Computed values

inverse spinel cadmium stannate in Imma by PBEsol => ΔE (vs. Pbam phase) 18.37 meV/atom